First-principles data

Q: What does GW (G₀W₀@PBEsol) give for orthorhombic YLaO3 ((001) in-plane biaxial strain of +1.2%)?
A: The theoretical direct gap Eg,dir is 7.398 eV.

Task: estimate the optB88-vdW result for Ag4TeSe5 (I4/m, tetragonal).
Answer: theoretical band gap 0.00 eV

Task: estimate the GGA-PBEsol result for HfScYMgO6 (R3, rhombohedral) ((0001) in-plane biaxial strain of -3.6%) (remark: without LO-TO splitting).
Answer: highest Γ-point phonon frequency 699 cm^-1

Task: estimate the r2SCAN+D4 result for GaBiO3 (Cm, monoclinic).
Answer: theoretical direct gap Eg,dir 3.413 eV

Q: What does HSE give for VCuAuAgTe4 (P222, orthorhombic)?
A: The theoretical band gap is 1.09 eV.

Q: What does LDA give for Pb2Fe (I4/mcm, tetragonal)?
A: The average DOS within approximately ±0.2 eV of the Fermi level is 0.827 states/eV per atom, the degree of spin polarisation around EF is -35.53 % and the largest local magnetic moment (spin contribution) is 1.992 μ_B.

Q: What does GGA-PBEsol give for Co2BaGe2 (I4/mmm, tetragonal) (in the unit cell of CaCo2Ge2)?
A: The lowest optical phonon frequency at Γ (imaginary shown as negative) is 154.6 cm^-1.

Q: What does GGA-PBEsol give for AuGeSb (P213) (on the lattice of AuSnSb)?
A: The lowest optical phonon frequency at Γ (imaginary shown as negative) is 45.86 cm^-1.